DFT results

scalar-relativistic PBE0 gives a pair of neutral He and Ar atoms in vacuum (lowest-energy electronic solution found, vs. two non-interacting atoms) (remark: the same calculation in r2SCAN missed its lab check on noble gases' repulsion below 80 eV) an E_int at R = 0.05 Å of 7409.6 eV, an E_int at R = 0.07 Å of 4743.0 eV, an E_int at R = 0.1 Å of 2836.3 eV, an E_int at R = 0.125 Å of 2005.8 eV, an E_int at R = 0.15 Å of 1492.3 eV and an E_int at R = 0.2 Å of 920.7 eV. scalar-relativistic r2SCAN predicts that a pair of neutral F and Ir atoms in vacuum (lowest-energy electronic solution found, vs. two non-interacting atoms) (remark: not checked against measurements) has an E_int at R = 0.2 Å of 10771.1 eV, an E_int at R = 0.25 Å of 6640.5 eV, an E_int at R = 0.3 Å of 4274.1 eV, an E_int at R = 0.35 Å of 2846.4 eV, an E_int at R = 0.4 Å of 1971.1 eV and an E_int at R = 0.45 Å of 1407.0 eV. scalar-relativistic PBE0 gives a pair of neutral P and W atoms in vacuum (lowest-energy electronic solution found, vs. two non-interacting atoms) (remark: not checked against measurements) an E_int at R = 0.6 Å of 847.7 eV, an E_int at R = 0.7 Å of 499.8 eV and an E_int at R = 0.8 Å of 308.7 eV. scalar-relativistic ωB97M-V gives a pair of neutral Li and C atoms in vacuum (lowest-energy electronic solution found, vs. two non-interacting atoms) (remark: not checked against measurements) an E_int at R = 0.25 Å of 341.9 eV, an E_int at R = 0.3 Å of 230.7 eV, an E_int at R = 0.35 Å of 159.8 eV, an E_int at R = 0.4 Å of 113.2 eV, an E_int at R = 0.45 Å of 82.13 eV and an E_int at R = 0.5 Å of 60.95 eV. scalar-relativistic MP2 gives a pair of neutral Ne and In atoms in vacuum (lowest-energy electronic solution found, vs. two non-interacting atoms) (remark: not checked against measurements) an E_int at R = 3 Å of 0.029 eV. scalar-relativistic LDA gives a pair of neutral As and Lu atoms in vacuum (lowest-energy electronic solution found, vs. two non-interacting atoms) (remark: not checked against measurements) an E_int at R = 0.8 Å of 469.2 eV, an E_int at R = 0.9 Å of 286.1 eV, an E_int at R = 1 Å of 178.9 eV, an E_int at R = 1.1 Å of 112.6 eV, an E_int at R = 1.2 Å of 71.01 eV and an E_int at R = 1.3 Å of 44.71 eV. scalar-relativistic CCSD(T) predicts that an isolated pair of neutral Ne and Se atoms (lowest electronic state found, relative to the separate atoms) (remark: not checked against measurements) has an E_int at R = 1.6 Å of 4.476 eV, an E_int at R = 1.8 Å of 2.631 eV, an E_int at R = 2 Å of 1.692 eV, an E_int at R = 2.2 Å of 0.855 eV, an E_int at R = 2.4 Å of 0.423 eV and an E_int at R = 2.6 Å of 0.204 eV. scalar-relativistic PBE0 predicts that a pair of neutral Ar and Mn atoms in vacuum (lowest-energy electronic solution found, vs. two non-interacting atoms) (remark: not checked against measurements) has an E_int at R = 0.5 Å of 891.3 eV, an E_int at R = 0.6 Å of 521.4 eV, an E_int at R = 0.7 Å of 299.3 eV, an E_int at R = 0.8 Å of 174.5 eV, an E_int at R = 0.9 Å of 109.6 eV and an E_int at R = 1 Å of 73.56 eV. scalar-relativistic LDA predicts that an isolated pair of neutral S and Xe atoms (lowest electronic state found, relative to the separate atoms) (remark: not checked against measurements) has an E_int at R = 0.25 Å of 8978.4 eV, an E_int at R = 0.3 Å of 5981.5 eV, an E_int at R = 0.35 Å of 4050.3 eV, an E_int at R = 0.4 Å of 2839.3 eV, an E_int at R = 0.45 Å of 2063.0 eV and an E_int at R = 0.5 Å of 1548.2 eV. scalar-relativistic PBE0 predicts that an isolated pair of neutral Be and S atoms (lowest electronic state found, relative to the separate atoms) (remark: not checked against measurements) has an E_int at R = 1.3 Å of 1.718 eV, an E_int at R = 1.4 Å of -0.896 eV and an E_int at R = 1.5 Å of -2.420 eV. scalar-relativistic PBE0 gives an isolated pair of neutral Cr and Zr atoms (lowest electronic state found, relative to the separate atoms) (remark: not checked against measurements) an E_int at R = 0.6 Å of 901.4 eV, an E_int at R = 0.7 Å of 525.1 eV, an E_int at R = 0.8 Å of 298.4 eV, an E_int at R = 0.9 Å of 171.6 eV, an E_int at R = 1 Å of 100.7 eV and an E_int at R = 1.1 Å of 59.59 eV. scalar-relativistic CCSD(T) gives a pair of neutral Ti and Br atoms in vacuum (lowest-energy electronic solution found, vs. two non-interacting atoms) (remark: not checked against measurements) an E_int at R = 0.9 Å of 188.6 eV, an E_int at R = 1 Å of 121.3 eV, an E_int at R = 1.1 Å of 79.16 eV, an E_int at R = 1.2 Å of 52.28 eV, an E_int at R = 1.3 Å of 33.96 eV and an E_int at R = 1.4 Å of 21.44 eV. scalar-relativistic r2SCAN gives an isolated pair of neutral H and Ca atoms (lowest electronic state found, relative to the separate atoms) (remark: not checked against measurements) an E_int at R = 0.05 Å of 4120.0 eV, an E_int at R = 0.07 Å of 2638.1 eV, an E_int at R = 0.1 Å of 1579.7 eV, an E_int at R = 0.125 Å of 1120.3 eV, an E_int at R = 0.15 Å of 836.8 eV and an E_int at R = 0.2 Å of 519.4 eV. scalar-relativistic ωB97M-V predicts that an isolated pair of neutral Rh and Pt atoms (lowest electronic state found, relative to the separate atoms) (remark: not checked against measurements; lacks spin-orbit coupling, which matters here) has an E_int at R = 1.1 Å of 155.6 eV, an E_int at R = 1.2 Å of 96.77 eV, an E_int at R = 1.3 Å of 60.55 eV, an E_int at R = 1.4 Å of 36.87 eV, an E_int at R = 1.5 Å of 21.84 eV and an E_int at R = 1.6 Å of 12.38 eV. scalar-relativistic MP2 gives a pair of neutral Ag and Os atoms in vacuum (lowest-energy electronic solution found, vs. two non-interacting atoms) (remark: not checked against measurements) an E_int at R = 0.4 Å of 7981.0 eV and an E_int at R = 1 Å of 260.5 eV. scalar-relativistic MP2 predicts that an isolated pair of neutral S and W atoms (lowest electronic state found, relative to the separate atoms) (remark: not checked against measurements) has an E_int at R = 0.45 Å of 2276.5 eV, an E_int at R = 0.5 Å of 1631.2 eV, an E_int at R = 0.6 Å of 890.9 eV, an E_int at R = 0.7 Å of 525.4 eV and an E_int at R = 0.8 Å of 321.7 eV. scalar-relativistic PBE0 gives an isolated pair of neutral O and Nb atoms (lowest electronic state found, relative to the separate atoms) (remark: not checked against measurements) an E_int at R = 0.45 Å of 909.2 eV, an E_int at R = 0.5 Å of 676.2 eV, an E_int at R = 0.6 Å of 384.7 eV, an E_int at R = 0.7 Å of 215.6 eV, an E_int at R = 0.8 Å of 118.7 eV and an E_int at R = 0.9 Å of 64.49 eV. scalar-relativistic ωB97M-V predicts that a pair of neutral S and Se atoms in vacuum (lowest-energy electronic solution found, vs. two non-interacting atoms) (remark: not checked against measurements) has an E_int at R = 1.8 Å of -2.900 eV and an E_int at R = 2 Å of -3.882 eV. scalar-relativistic Hartree-Fock predicts that a pair of neutral C and Ne atoms in vacuum (lowest-energy electronic solution found, vs. two non-interacting atoms) (remark: not checked against measurements) has an E_int at R = 0.3 Å of 670.6 eV, an E_int at R = 0.35 Å of 478.7 eV, an E_int at R = 0.4 Å of 342.8 eV, an E_int at R = 0.45 Å of 246.6 eV, an E_int at R = 0.5 Å of 178.7 eV and an E_int at R = 0.6 Å of 96.83 eV. scalar-relativistic ωB97M-V gives a pair of neutral B and Cd atoms in vacuum (lowest-energy electronic solution found, vs. two non-interacting atoms) (remark: not checked against measurements) an E_int at R = 1.5 Å of 5.501 eV, an E_int at R = 1.6 Å of 3.553 eV, an E_int at R = 1.8 Å of 1.292 eV, an E_int at R = 2 Å of 0.278 eV and an E_int at R = 2.2 Å of -0.121 eV. scalar-relativistic LDA gives a pair of neutral Pd and Cd atoms in vacuum (lowest-energy electronic solution found, vs. two non-interacting atoms) (remark: not checked against measurements) an E_int at R = 2.4 Å of -1.568 eV. scalar-relativistic PBE0 predicts that an isolated pair of neutral Sc and Mo atoms (lowest electronic state found, relative to the separate atoms) (remark: not checked against measurements) has an E_int at R = 1.2 Å of 41.85 eV, an E_int at R = 1.3 Å of 24.84 eV, an E_int at R = 1.4 Å of 14.06 eV, an E_int at R = 1.5 Å of 7.435 eV, an E_int at R = 1.6 Å of 3.574 eV and an E_int at R = 1.8 Å of -0.183 eV. scalar-relativistic LDA gives an isolated Te⁰–Te⁰ atom pair (lowest-energy electronic solution found, vs. two non-interacting atoms) (remark: not checked against measurements) an E_int at R = 0.8 Å of 768.4 eV, an E_int at R = 0.9 Å of 488.2 eV, an E_int at R = 1 Å of 310.7 eV, an E_int at R = 1.1 Å of 200.9 eV, an E_int at R = 1.2 Å of 132.5 eV and an E_int at R = 1.3 Å of 88.67 eV. scalar-relativistic LDA predicts that an isolated pair of neutral O and Pd atoms (lowest electronic state found, relative to the separate atoms) (remark: not checked against measurements) has an E_int at R = 0.5 Å of 735.3 eV, an E_int at R = 0.6 Å of 395.1 eV, an E_int at R = 0.7 Å of 216.5 eV, an E_int at R = 0.8 Å of 122.6 eV, an E_int at R = 0.9 Å of 70.79 eV and an E_int at R = 1 Å of 40.47 eV. scalar-relativistic r2SCAN predicts that a pair of neutral Be and Lu atoms in vacuum (lowest-energy electronic solution found, vs. two non-interacting atoms) (remark: not checked against measurements) has an E_int at R = 1 Å of 38.42 eV, an E_int at R = 1.1 Å of 24.81 eV, an E_int at R = 1.2 Å of 16.43 eV, an E_int at R = 1.3 Å of 11.23 eV, an E_int at R = 1.4 Å of 7.904 eV and an E_int at R = 1.5 Å of 5.690 eV. scalar-relativistic CCSD(T) gives an isolated pair of neutral H and C atoms (lowest electronic state found, relative to the separate atoms) (remark: not checked against measurements) an E_int at R = 0.05 Å of 1333.8 eV, an E_int at R = 0.07 Å of 867.5 eV, an E_int at R = 0.1 Å of 535.5 eV, an E_int at R = 0.125 Å of 390.3 eV, an E_int at R = 0.15 Å of 298.6 eV and an E_int at R = 0.2 Å of 190.4 eV. scalar-relativistic PBE0 gives a pair of neutral Sc and Ni atoms in vacuum (lowest-energy electronic solution found, vs. two non-interacting atoms) (remark: not checked against measurements) an E_int at R = 0.2 Å of 10895.4 eV, an E_int at R = 0.25 Å of 6655.6 eV, an E_int at R = 0.3 Å of 4263.8 eV, an E_int at R = 0.35 Å of 2872.2 eV, an E_int at R = 0.4 Å of 2028.5 eV and an E_int at R = 0.45 Å of 1480.4 eV. scalar-relativistic MP2 predicts that a pair of neutral Mn and Mo atoms in vacuum (lowest-energy electronic solution found, vs. two non-interacting atoms) (remark: not checked against measurements; far from CCSD(T), as second order isn't enough) has an E_int at R = 1.2 Å of 24.74 eV, an E_int at R = 1.3 Å of 8.219 eV, an E_int at R = 1.4 Å of -2.510 eV, an E_int at R = 1.5 Å of -6.892 eV and an E_int at R = 1.8 Å of -2.120 eV. scalar-relativistic Hartree-Fock predicts that an isolated pair of neutral Cl and Lu atoms (lowest electronic state found, relative to the separate atoms) (remark: not checked against measurements) has an E_int at R = 0.3 Å of 7075.6 eV, an E_int at R = 0.35 Å of 4723.6 eV, an E_int at R = 0.4 Å of 3271.6 eV, an E_int at R = 0.45 Å of 2310.9 eV, an E_int at R = 0.5 Å of 1652.6 eV and an E_int at R = 0.6 Å of 896.7 eV. scalar-relativistic r2SCAN predicts that a pair of neutral Ge and As atoms in vacuum (lowest-energy electronic solution found, vs. two non-interacting atoms) (remark: not checked against measurements) has an E_int at R = 0.25 Å of 10705.6 eV, an E_int at R = 0.3 Å of 7013.6 eV, an E_int at R = 0.35 Å of 4632.9 eV, an E_int at R = 0.4 Å of 3202.0 eV, an E_int at R = 0.45 Å of 2299.1 eV and an E_int at R = 0.5 Å of 1674.1 eV. scalar-relativistic ωB97M-V gives a pair of neutral Cu and Sr atoms in vacuum (lowest-energy electronic solution found, vs. two non-interacting atoms) (remark: not checked against measurements) an E_int at R = 1.2 Å of 46.89 eV, an E_int at R = 1.3 Å of 30.36 eV, an E_int at R = 1.4 Å of 19.80 eV, an E_int at R = 1.5 Å of 13.05 eV, an E_int at R = 1.6 Å of 8.606 eV and an E_int at R = 1.8 Å of 3.689 eV. scalar-relativistic r2SCAN gives a pair of neutral Be and Cs atoms in vacuum (lowest-energy electronic solution found, vs. two non-interacting atoms) (remark: not checked against measurements) an E_int at R = 1.5 Å of 10.40 eV, an E_int at R = 1.6 Å of 7.460 eV, an E_int at R = 1.8 Å of 4.113 eV, an E_int at R = 2 Å of 2.566 eV, an E_int at R = 2.2 Å of 1.649 eV and an E_int at R = 2.4 Å of 0.863 eV.